First-principles data

| compound | case | theory | nearest surface Ir distance from adsorbate N [Å] | intra-adsorbate N–H bond length [Å] |
|---|---|---|---|---|
| NH2 on Cp-precovered Ir(211) (1.6 Cp/nm²) | lateral cell area: 1.82 nm² | rev-vdW-DF2 | 2.08 | 1.02 |